Relaxed structures from a DFT study of AlCl3 adsorbed on Al-terminated Al3Ti(110) precovered with 8.6 CH3 per nm²

They can include metastable forms and reference structures, such as a clean host or a free molecule. Learned potentials proposed many of the starting structures, and made any amorphous part.

A slab (Al67C12Cl3H36Ti18), relaxed in rev-vdW-DF2 with the first 48 atoms held:
136
Lattice="10.842 0 0 -2.7105 12.9145 0 0 0 27.5" pbc="T T F"
Al 1.355 2.152 6
Al 4.066 2.152 6
Al 6.776 2.152 6
Al 9.487 2.152 6
Al -1.355 6.457 6
Al 1.355 6.457 6
Al 4.066 6.457 6
Al 6.776 6.457 6
Al -1.355 10.762 6
Al 1.355 10.762 6
Al 4.066 10.762 6
Al 6.776 10.762 6
Al 0 0 7.355
Ti 2.711 0 7.355
Al 5.421 0 7.355
Ti 8.132 0 7.355
Ti 0 4.305 7.355
Al 2.71 4.305 7.355
Ti 5.421 4.305 7.355
Al 8.132 4.305 7.355
Al 0 8.61 7.355
Ti 2.711 8.61 7.355
Al 5.421 8.61 7.355
Ti 8.131 8.61 7.355
Al 1.355 2.152 8.71
Al 4.066 2.152 8.71
Al 6.776 2.152 8.71
Al 9.487 2.152 8.71
Al -1.355 6.457 8.71
Al 1.355 6.457 8.71
Al 4.066 6.457 8.71
Al 6.776 6.457 8.71
Al -1.355 10.762 8.71
Al 1.355 10.762 8.71
Al 4.066 10.762 8.71
Al 6.776 10.762 8.71
Ti 0 0 10.066
Al 2.711 0 10.066
Ti 5.421 0 10.066
Al 8.132 0 10.066
Al 0 4.305 10.066
Ti 2.71 4.305 10.066
Al 5.421 4.305 10.066
Ti 8.132 4.305 10.066
Ti 0 8.61 10.066
Al 2.711 8.61 10.066
Ti 5.421 8.61 10.066
Al 8.131 8.61 10.066
Al 1.351 2.143 11.429
Al 6.734 2.179 11.361
Al 9.444 2.18 11.424
Al 1.389 6.425 11.411
Al -1.346 6.478 11.408
Al 4.066 6.471 11.371
Al 6.756 6.461 11.439
Al -1.347 10.775 11.353
Al 4.049 10.768 11.417
Al 6.781 10.788 11.435
Al 4.065 2.113 11.468
Al 1.335 10.713 11.455
Ti 8.075 0.035 12.699
Ti -0.041 4.304 12.692
Ti 8.162 8.623 12.695
Al 10.744 0.101 12.846
Ti 5.421 4.265 12.832
Ti 2.765 8.54 12.807
Al 5.476 8.696 12.825
Ti -0.094 12.83 12.801
Al 2.704 4.237 12.898
Al 8.142 4.403 12.878
Al 0.057 8.516 12.905
Al 2.627 12.837 12.883
Al 6.73 2.04 13.972
Al 4.088 6.394 13.969
Al -1.364 10.601 13.961
Al 3.959 1.925 14.237
Al 1.26 2.323 14.2
Al 1.303 6.21 14.176
Al 9.48 6.455 14.214
Al 6.779 6.564 14.222
Al 1.397 10.586 14.232
Al 4.095 10.886 14.154
Al 9.411 2.039 14.264
Al 6.804 10.602 14.263
H 2.263 0.066 14.978
H 5.665 4.349 15.042
H 3.012 8.672 15.043
C -1.176 12.161 15.232
C 6.421 3.549 15.279
C 3.777 7.891 15.301
H 4.707 8.418 15.54
H -2.126 12.646 15.487
H 7.352 4.057 15.557
C -1.25 7.146 16.112
C 4.018 11.393 16.106
H -0.758 11.715 16.146
C 4.322 1.462 16.166
C 1.388 2.564 16.195
H 6.005 3.08 16.181
H 2.554 5.414 16.236
C 1.57 5.899 16.209
C 6.509 6.588 16.227
H 3.404 7.457 16.239
C 1.082 10.242 16.193
H 5.324 1.026 16.303
C 9.096 1.927 16.254
H -0.328 7.725 16.251
H 8.753 7.829 16.297
C 7.057 10.548 16.259
H 3.088 11.933 16.314
H 4.858 12.065 16.331
H 0.722 5.248 16.44
H 0.112 9.758 16.387
H 3.592 0.705 16.489
H 8.111 1.494 16.487
H 0.514 3.126 16.547
H 2.288 3.131 16.465
H 5.548 6.155 16.537
H 8.024 10.09 16.52
H 1.505 6.928 16.584
H 6.556 7.621 16.603
H 1.861 9.569 16.582
H 9.857 1.273 16.709
H 1.416 1.615 16.746
H 7.299 6.017 16.732
H 6.267 9.942 16.726
H 7.019 11.548 16.717
H 4.227 2.32 16.846
H 9.161 2.907 16.752
H 4.071 10.527 16.781
H 1.125 11.16 16.797
H -1.281 6.35 16.873
Al 1.981 5.74 18.435
Cl 3.796 4.614 18.487
Cl 2.257 7.77 19.008
Cl 0.244 4.781 19.177

A slab (Al67C12Cl3H36Ti18), relaxed in rev-vdW-DF2 with the first 48 atoms held:
136
Lattice="10.842 0 0 -2.7105 12.9145 0 0 0 27.5" pbc="T T F"
Al 1.355 2.152 6
Al 4.066 2.152 6
Al 6.776 2.152 6
Al 9.487 2.152 6
Al -1.355 6.457 6
Al 1.355 6.457 6
Al 4.066 6.457 6
Al 6.776 6.457 6
Al -1.355 10.762 6
Al 1.355 10.762 6
Al 4.066 10.762 6
Al 6.776 10.762 6
Al 0 0 7.355
Ti 2.711 0 7.355
Al 5.421 0 7.355
Ti 8.132 0 7.355
Ti 0 4.305 7.355
Al 2.71 4.305 7.355
Ti 5.421 4.305 7.355
Al 8.132 4.305 7.355
Al 0 8.61 7.355
Ti 2.711 8.61 7.355
Al 5.421 8.61 7.355
Ti 8.131 8.61 7.355
Al 1.355 2.152 8.71
Al 4.066 2.152 8.71
Al 6.776 2.152 8.71
Al 9.487 2.152 8.71
Al -1.355 6.457 8.71
Al 1.355 6.457 8.71
Al 4.066 6.457 8.71
Al 6.776 6.457 8.71
Al -1.355 10.762 8.71
Al 1.355 10.762 8.71
Al 4.066 10.762 8.71
Al 6.776 10.762 8.71
Ti 0 0 10.066
Al 2.711 0 10.066
Ti 5.421 0 10.066
Al 8.132 0 10.066
Al 0 4.305 10.066
Ti 2.71 4.305 10.066
Al 5.421 4.305 10.066
Ti 8.132 4.305 10.066
Ti 0 8.61 10.066
Al 2.711 8.61 10.066
Ti 5.421 8.61 10.066
Al 8.131 8.61 10.066
Al 1.338 2.185 11.346
Al 4.064 2.158 11.414
Al 6.821 2.188 11.43
Al 4.057 6.424 11.411
Al -1.324 6.472 11.424
Al 1.37 6.459 11.43
Al 6.772 6.474 11.409
Al -1.341 10.74 11.424
Al 1.38 10.731 11.352
Al 6.741 10.746 11.413
Al 4.054 10.759 11.543
Al 9.511 2.163 11.559
Ti 8.143 0.006 12.74
Ti 5.447 4.283 12.741
Ti 2.688 8.605 12.748
Ti 8.121 8.638 12.73
Ti 0.004 12.903 12.748
Al 5.397 0.144 12.837
Ti 0.074 4.328 12.758
Al 2.748 4.277 12.836
Al 8.143 4.432 12.837
Al 5.417 8.572 12.834
Al -0.037 8.604 12.901
Al -2.671 12.744 12.874
Al 1.275 2.057 13.918
Al 1.43 10.856 13.935
Al 4.06 6.394 14.111
Al 4.026 2.173 14.231
Al 6.956 2.272 14.193
Al 9.461 6.429 14.223
Al 1.348 6.595 14.201
Al 6.778 6.571 14.156
Al 6.62 10.698 14.217
Al -1.313 10.685 14.281
H 0.193 4.444 14.774
H 2.873 8.629 14.768
Al 9.375 0.765 14.89
Al 4.196 12.312 14.925
C 0.196 3.339 15.046
C 2.679 9.72 15.029
H 3.682 10.091 15.28
H 10.013 3.13 15.372
H 4.696 4.638 15.927
H 2.934 4.835 15.897
C 3.887 5.381 15.857
H 0.818 3.368 15.961
H 2.135 9.609 15.983
C 7.158 2.829 16.125
C 6.398 7.007 16.071
C 3.718 1.925 16.209
C 9.256 5.978 16.18
C 1.304 6.988 16.185
H 5.482 7.601 16.187
H 8.16 3.234 16.332
H 6.444 3.643 16.327
H 5.477 9.845 16.35
C 6.467 10.316 16.295
C -1.047 10.65 16.281
H 3.418 0.881 16.397
H 8.33 5.418 16.356
H 7.243 7.601 16.439
H 0.505 7.714 16.399
H 7.315 9.639 16.439
H -0.75 5.353 16.514
H 2.256 7.424 16.513
H 2.903 2.574 16.566
H -0.017 10.916 16.569
H 3.949 6.045 16.731
H 6.309 6.128 16.722
H -1.257 9.65 16.695
C 9.994 0.875 16.767
H 4.604 2.155 16.818
H 1.123 6.097 16.8
H 9.23 6.876 16.813
H 6.563 11.299 16.768
H -1.71 11.369 16.787
C 3.629 12.288 16.815
H 0.209 0.578 16.855
H 6.967 2.026 16.85
H 2.642 12.765 16.914
H 9.904 1.897 17.162
H 3.548 11.274 17.234
H 9.412 0.237 17.448
H 4.33 12.845 17.454
Cl 4.288 8.748 18.497
Al 6.178 9.748 18.53
Cl 7.869 8.56 19.005
Cl 6.129 11.604 19.554

A slab (Al67C12Cl3H36Ti18), relaxed in rev-vdW-DF2 with the first 48 atoms held:
136
Lattice="10.842 0 0 -2.7105 12.9145 0 0 0 27.5" pbc="T T F"
Al 1.355 2.152 6
Al 4.066 2.152 6
Al 6.776 2.152 6
Al 9.487 2.152 6
Al -1.355 6.457 6
Al 1.355 6.457 6
Al 4.066 6.457 6
Al 6.776 6.457 6
Al -1.355 10.762 6
Al 1.355 10.762 6
Al 4.066 10.762 6
Al 6.776 10.762 6
Al 0 0 7.355
Ti 2.711 0 7.355
Al 5.421 0 7.355
Ti 8.132 0 7.355
Ti 0 4.305 7.355
Al 2.71 4.305 7.355
Ti 5.421 4.305 7.355
Al 8.132 4.305 7.355
Al 0 8.61 7.355
Ti 2.711 8.61 7.355
Al 5.421 8.61 7.355
Ti 8.131 8.61 7.355
Al 1.355 2.152 8.71
Al 4.066 2.152 8.71
Al 6.776 2.152 8.71
Al 9.487 2.152 8.71
Al -1.355 6.457 8.71
Al 1.355 6.457 8.71
Al 4.066 6.457 8.71
Al 6.776 6.457 8.71
Al -1.355 10.762 8.71
Al 1.355 10.762 8.71
Al 4.066 10.762 8.71
Al 6.776 10.762 8.71
Ti 0 0 10.066
Al 2.711 0 10.066
Ti 5.421 0 10.066
Al 8.132 0 10.066
Al 0 4.305 10.066
Ti 2.71 4.305 10.066
Al 5.421 4.305 10.066
Ti 8.132 4.305 10.066
Ti 0 8.61 10.066
Al 2.711 8.61 10.066
Ti 5.421 8.61 10.066
Al 8.131 8.61 10.066
Al 9.498 2.134 11.336
Al -1.324 6.441 11.331
Al 1.373 2.132 11.401
Al 4.058 6.465 11.385
Al 6.79 6.463 11.367
Al -1.372 10.711 11.436
Al 1.345 10.783 11.441
Al 4.07 10.78 11.438
Al 4.073 2.188 11.454
Al 6.781 2.182 11.511
Al 1.37 6.463 11.473
Al 6.767 10.714 11.531
Ti 8.182 0.032 12.73
Ti 5.481 4.412 12.722
Al 8.248 4.355 12.709
Al 5.328 8.496 12.728
Al 5.413 0.022 12.811
Ti 0.04 4.258 12.835
Ti 8.119 8.469 12.782
Ti 2.698 8.739 12.831
Al -2.661 12.824 12.774
Ti 0.007 12.897 12.815
Al 2.785 4.349 12.932
Al -0.049 8.508 12.854
Al 1.344 2.231 14.002
Al 9.351 2.175 13.963
Al -1.272 6.346 14.023
Al 6.791 6.436 14.031
Al 4.21 2.239 14.119
Al -1.349 10.722 14.115
Al 4.65 10.728 14.146
Al 4.056 6.431 14.18
Al 1.365 6.36 14.272
Al 1.412 11.216 14.509
H 5.987 3.734 14.566
H 2.658 8.356 14.719
H 7.577 9.069 14.701
Al 6.908 0.862 14.835
C 6.606 4.606 14.931
C 2.21 9.366 14.982
Al 6.687 12.393 14.994
H 2.493 0.055 15.095
C 7.184 8.103 15.124
H 7.574 4.166 15.191
C 1.764 0.859 15.379
H 6.205 8.383 15.521
H 1.259 9.1 15.463
Al -0.114 4.195 15.608
H 0.866 0.324 15.694
H 2.859 9.668 15.809
H 6.121 4.871 15.881
C 4.077 2.803 16.041
H 7.847 7.863 15.965
H 3.24 3.511 16.116
C -1.397 10.276 16.083
C 4.971 10.338 16.116
C 4.41 6.58 16.178
C 1.25 6.894 16.242
H 2.198 1.353 16.255
Cl 9.16 2.604 16.278
H -0.695 9.445 16.262
H 4.977 3.319 16.385
Cl 9.22 5.877 16.351
H 0.388 7.558 16.398
H 4.589 9.347 16.395
H 8.463 9.928 16.425
H 6.033 10.324 16.398
H 5.459 6.55 16.502
C 1.519 11.639 16.483
H 2.148 7.431 16.553
H 3.994 7.508 16.591
H 3.885 1.988 16.748
H 3.887 5.743 16.668
H -1.096 11.126 16.707
C 6.533 1.121 16.763
H 4.487 11.077 16.774
H 2.564 11.68 16.814
H 1.027 12.572 16.786
H 1.141 6.06 16.942
C 7.133 12.454 16.939
H 5.532 0.793 17.046
H 6.641 2.176 17.043
H 1.046 10.812 17.032
H 10.487 0.383 17.215
H 7.605 11.532 17.295
H 7.263 0.553 17.357
Cl 1.055 3.73 17.391
H 6.193 12.568 17.495

A slab (Al67C12Cl3H36Ti18), relaxed in rev-vdW-DF2 with the first 48 atoms held:
136
Lattice="10.842 0 0 -2.7105 12.9145 0 0 0 27.5" pbc="T T F"
Al 1.355 2.152 6
Al 4.066 2.152 6
Al 6.776 2.152 6
Al 9.487 2.152 6
Al -1.355 6.457 6
Al 1.355 6.457 6
Al 4.066 6.457 6
Al 6.776 6.457 6
Al -1.355 10.762 6
Al 1.355 10.762 6
Al 4.066 10.762 6
Al 6.776 10.762 6
Al 0 0 7.355
Ti 2.711 0 7.355
Al 5.421 0 7.355
Ti 8.132 0 7.355
Ti 0 4.305 7.355
Al 2.71 4.305 7.355
Ti 5.421 4.305 7.355
Al 8.132 4.305 7.355
Al 0 8.61 7.355
Ti 2.711 8.61 7.355
Al 5.421 8.61 7.355
Ti 8.131 8.61 7.355
Al 1.355 2.152 8.71
Al 4.066 2.152 8.71
Al 6.776 2.152 8.71
Al 9.487 2.152 8.71
Al -1.355 6.457 8.71
Al 1.355 6.457 8.71
Al 4.066 6.457 8.71
Al 6.776 6.457 8.71
Al -1.355 10.762 8.71
Al 1.355 10.762 8.71
Al 4.066 10.762 8.71
Al 6.776 10.762 8.71
Ti 0 0 10.066
Al 2.711 0 10.066
Ti 5.421 0 10.066
Al 8.132 0 10.066
Al 0 4.305 10.066
Ti 2.71 4.305 10.066
Al 5.421 4.305 10.066
Ti 8.132 4.305 10.066
Ti 0 8.61 10.066
Al 2.711 8.61 10.066
Ti 5.421 8.61 10.066
Al 8.131 8.61 10.066
Al 6.805 2.143 11.342
Al -1.351 6.514 11.325
Al 1.318 2.149 11.446
Al 4.013 2.189 11.427
Al 1.337 6.509 11.399
Al 4.127 6.496 11.398
Al 4.084 10.738 11.379
Al -1.326 10.778 11.407
Al 9.503 2.179 11.464
Al 6.833 6.41 11.459
Al 6.779 10.714 11.479
Al 1.382 10.768 11.475
Ti -0.005 4.428 12.643
Ti 2.725 0.086 12.697
Ti 5.424 4.217 12.721
Al 5.508 0.065 12.798
Al 2.78 4.564 12.768
Ti 2.733 8.567 12.75
Ti 8.208 8.562 12.807
Al 0.059 8.808 12.813
Ti 5.438 12.869 12.837
Al 8.127 4.236 12.875
Al 5.492 8.475 12.923
Al 8.114 12.907 12.875
Al 9.459 6.345 13.894
Al 4.049 10.626 14.025
Al 6.817 2.131 14.068
Al -1.348 10.829 14.1
Al 9.542 2.064 14.178
Al 3.996 2.252 14.196
Al 6.704 6.214 14.202
H 1.925 3.04 14.255
C 1.445 4.059 14.301
Al 1.278 6.593 14.277
Al 4.049 6.606 14.315
Al 6.755 10.638 14.264
H 0.346 3.852 14.48
H 0.493 12.218 14.47
C 1.483 12.783 14.458
H 2.192 11.926 14.581
Al 1.406 1.078 14.821
H 8.452 8.703 14.946
Al 1.928 9.191 15.105
C 9.142 7.853 15.19
H 1.771 4.457 15.267
H 4.287 0.344 15.453
H -0.761 8.319 15.504
Al 5.284 12.836 15.595
H 6.491 8.615 15.853
C 9.703 2.879 16.036
C 3.981 2.965 16.083
H 8.914 3.638 16.112
C 7.08 5.716 16.124
H 8.677 7.393 16.073
C 6.592 9.687 16.071
C -1.114 11.021 16.087
H 4.831 3.654 16.171
C 0.808 6.222 16.239
H -0.18 3.36 16.258
H 3.074 3.533 16.318
H 8.113 5.373 16.28
H -0.028 5.505 16.277
C 4.117 6.711 16.33
Cl 6.75 1.74 16.396
H 6.419 4.877 16.387
Cl 3.709 11.332 16.389
H -0.183 11.505 16.406
H -1.952 11.625 16.466
H 4.922 7.401 16.622
H -1.172 10.05 16.593
H 3.181 7.119 16.73
H 7.503 9.842 16.665
H 5.744 9.995 16.688
C 1.5 1.248 16.785
H 9.53 2.133 16.819
H 4.298 5.746 16.822
H 1.65 5.773 16.788
H 6.885 6.531 16.837
H 0.494 7.098 16.813
H 4.102 2.194 16.854
C 1.471 9.384 17.027
H 1.537 2.297 17.105
H 2.409 0.751 17.154
H 0.632 0.776 17.257
H 0.523 8.915 17.317
H 1.428 10.435 17.335
Cl 6.549 12.62 17.352
H 2.278 8.906 17.606

A slab (Al67C12Cl3H36Ti18), relaxed in rev-vdW-DF2 with the first 48 atoms held:
136
Lattice="10.842 0 0 -2.7105 12.9145 0 0 0 27.5" pbc="T T F"
Al 1.355 2.152 6
Al 4.066 2.152 6
Al 6.776 2.152 6
Al 9.487 2.152 6
Al -1.355 6.457 6
Al 1.355 6.457 6
Al 4.066 6.457 6
Al 6.776 6.457 6
Al -1.355 10.762 6
Al 1.355 10.762 6
Al 4.066 10.762 6
Al 6.776 10.762 6
Al 0 0 7.355
Ti 2.711 0 7.355
Al 5.421 0 7.355
Ti 8.132 0 7.355
Ti 0 4.305 7.355
Al 2.71 4.305 7.355
Ti 5.421 4.305 7.355
Al 8.132 4.305 7.355
Al 0 8.61 7.355
Ti 2.711 8.61 7.355
Al 5.421 8.61 7.355
Ti 8.131 8.61 7.355
Al 1.355 2.152 8.71
Al 4.066 2.152 8.71
Al 6.776 2.152 8.71
Al 9.487 2.152 8.71
Al -1.355 6.457 8.71
Al 1.355 6.457 8.71
Al 4.066 6.457 8.71
Al 6.776 6.457 8.71
Al -1.355 10.762 8.71
Al 1.355 10.762 8.71
Al 4.066 10.762 8.71
Al 6.776 10.762 8.71
Ti 0 0 10.066
Al 2.711 0 10.066
Ti 5.421 0 10.066
Al 8.132 0 10.066
Al 0 4.305 10.066
Ti 2.71 4.305 10.066
Al 5.421 4.305 10.066
Ti 8.132 4.305 10.066
Ti 0 8.61 10.066
Al 2.711 8.61 10.066
Ti 5.421 8.61 10.066
Al 8.131 8.61 10.066
Al 1.315 6.448 11.315
Al 1.357 2.172 11.438
Al 4.077 2.168 11.356
Al 9.477 2.166 11.436
Al 4.055 6.442 11.405
Al -1.358 6.477 11.439
Al -1.378 10.778 11.427
Al 1.359 10.778 11.412
Al 6.771 10.782 11.37
Al 6.766 2.119 11.462
Al 6.789 6.422 11.472
Al 4.102 10.724 11.471
Ti 2.739 0.015 12.682
Ti 2.643 8.585 12.677
Al 0.048 0.053 12.813
Ti 5.334 4.235 12.82
Ti -0.015 4.322 12.775
Al 2.644 4.382 12.815
Ti 8.116 8.601 12.823
Ti 5.475 12.853 12.8
Al 8.068 4.271 12.93
Al 5.399 8.52 12.915
Al -0.021 8.749 12.887
Al 2.765 12.801 12.902
Al 1.313 6.538 13.873
Al 4.056 1.981 13.962
Al 6.766 10.678 13.971
Al 9.441 6.441 14.066
Al 1.377 1.93 14.247
Al 6.796 1.953 14.231
Al 9.494 2.252 14.194
Al 3.949 6.602 14.193
Al 1.323 10.796 14.208
Al -1.373 10.852 14.231
Al 6.653 6.234 14.277
Al 3.973 10.432 14.28
H 8.363 0.057 14.988
H 0.223 4.259 15.016
H 4.918 4.33 15.045
C 0.171 5.354 15.237
C 4.191 3.507 15.275
H 8.344 8.652 15.26
C 6.398 12.177 15.269
H 3.218 3.968 15.483
C 9.102 7.863 15.452
H 7.321 12.69 15.56
H -0.793 8.357 15.706
H 1.059 5.537 15.881
H -0.655 5.486 15.961
C 1.48 11.393 16.131
C 6.387 1.539 16.168
C 1.593 1.864 16.247
C 9.303 2.622 16.178
H 4.565 3.057 16.206
H 2.813 7.326 16.23
C 4.307 10.05 16.226
C -1.648 10.957 16.234
H 5.956 11.719 16.164
H 5.389 1.101 16.31
H 8.466 3.315 16.35
C 6.822 5.913 16.268
C 3.729 6.721 16.274
H 8.734 7.337 16.344
H 2.447 11.873 16.318
H 0.692 12.129 16.339
H 5.244 9.489 16.386
H 7.113 0.795 16.528
H 2.545 1.377 16.512
H 7.781 5.43 16.516
H 3.639 5.661 16.537
H 8.214 10.565 16.548
H -0.632 3.091 16.578
H 6.034 5.223 16.605
H 3.469 9.429 16.572
H -1.571 11.999 16.576
H 0.781 1.269 16.693
H 1.581 2.852 16.732
H 4.608 7.241 16.661
H 9.114 1.715 16.768
H 6.469 2.422 16.82
H -0.878 10.377 16.76
H 1.371 10.55 16.829
H 6.746 6.827 16.878
H 4.323 10.936 16.877
Cl 1.042 7.9 18.03
Al 2.847 6.773 18.339
Cl 2.409 4.719 18.711
Cl 4.328 7.686 19.53

A slab (Al66C12H36Ti18), relaxed in rev-vdW-DF2 with the first 48 atoms held:
132
Lattice="10.842 0 0 -2.7105 12.9145 0 0 0 27.5" pbc="T T F"
Al 1.355 2.152 6
Al 4.066 2.152 6
Al 6.776 2.152 6
Al 9.487 2.152 6
Al -1.355 6.457 6
Al 1.355 6.457 6
Al 4.066 6.457 6
Al 6.776 6.457 6
Al -1.355 10.762 6
Al 1.355 10.762 6
Al 4.066 10.762 6
Al 6.776 10.762 6
Al 0 0 7.355
Ti 2.711 0 7.355
Al 5.421 0 7.355
Ti 8.132 0 7.355
Ti 0 4.305 7.355
Al 2.71 4.305 7.355
Ti 5.421 4.305 7.355
Al 8.132 4.305 7.355
Al 0 8.61 7.355
Ti 2.711 8.61 7.355
Al 5.421 8.61 7.355
Ti 8.131 8.61 7.355
Al 1.355 2.152 8.71
Al 4.066 2.152 8.71
Al 6.776 2.152 8.71
Al 9.487 2.152 8.71
Al -1.355 6.457 8.71
Al 1.355 6.457 8.71
Al 4.066 6.457 8.71
Al 6.776 6.457 8.71
Al -1.355 10.762 8.71
Al 1.355 10.762 8.71
Al 4.066 10.762 8.71
Al 6.776 10.762 8.71
Ti 0 0 10.066
Al 2.711 0 10.066
Ti 5.421 0 10.066
Al 8.132 0 10.066
Al 0 4.305 10.066
Ti 2.71 4.305 10.066
Al 5.421 4.305 10.066
Ti 8.132 4.305 10.066
Ti 0 8.61 10.066
Al 2.711 8.61 10.066
Ti 5.421 8.61 10.066
Al 8.131 8.61 10.066
Al 1.331 2.176 11.346
Al 4.059 6.412 11.348
Al 4.072 2.165 11.431
Al 6.804 2.2 11.45
Al 1.37 6.448 11.419
Al -1.331 6.474 11.423
Al -1.329 10.741 11.421
Al 1.391 10.729 11.36
Al 6.748 10.749 11.421
Al 6.745 6.475 11.461
Al 4.057 10.756 11.539
Al 9.494 2.18 11.566
Ti 8.139 0.015 12.731
Ti 2.7 8.592 12.745
Ti 8.148 8.634 12.701
Ti -0.001 12.888 12.737
Al 5.401 0.096 12.82
Al 2.699 4.236 12.799
Ti 0.053 4.334 12.762
Ti 5.401 4.328 12.818
Al 5.443 8.595 12.813
Al 8.116 4.504 12.888
Al -0.01 8.575 12.912
Al -2.675 12.741 12.867
Al 1.254 2.056 13.917
Al 4.098 6.51 13.923
Al 1.43 10.835 13.946
Al 4.006 2.038 14.209
Al 7 2.24 14.185
Al -1.343 6.503 14.244
Al 1.403 6.495 14.187
Al 6.638 10.697 14.2
Al 6.84 6.8 14.308
Al -1.308 10.693 14.263
H 0.06 4.392 14.79
H 2.881 8.636 14.801
Al 9.379 0.703 14.903
Al 4.21 12.263 14.907
H 5.127 4.196 15.022
C 0.158 3.296 15.075
C 2.541 9.664 15.14
C 4.374 4.997 15.248
H 10.001 3.024 15.435
H 3.433 4.495 15.493
H 3.449 10.074 15.601
H 0.804 3.377 15.97
H 1.848 9.42 15.963
C 7.289 2.857 16.099
H 8.151 3.542 16.129
C 3.797 1.864 16.208
H 4.76 5.465 16.162
C 9.48 6.181 16.242
C 1.767 6.574 16.187
C 6.395 10.271 16.157
C 6.478 6.971 16.279
H 5.47 9.698 16.324
C -1.024 10.619 16.264
H 3.499 0.825 16.423
H 6.418 3.438 16.439
H 2.779 6.939 16.422
H 8.576 5.635 16.536
H 5.5 7.434 16.485
H 7.23 9.632 16.471
H 2.996 2.518 16.59
H -0.5 5.593 16.572
H -0.907 9.568 16.578
H -0.126 11.174 16.579
H 1.652 5.591 16.671
H 1.053 7.264 16.658
H 7.249 7.624 16.707
C 9.952 0.742 16.803
H 4.709 2.09 16.778
H 7.466 2.066 16.841
H 6.529 6.01 16.81
H -1.355 7.137 16.789
H -1.88 11.038 16.813
H 6.378 11.144 16.821
H 2.496 12.139 16.845
C 3.589 12.258 16.79
H 0.097 0.267 16.92
H 10.02 1.765 17.199
H 6.552 0.286 17.296
H 9.238 0.195 17.438
H 4.046 11.436 17.361
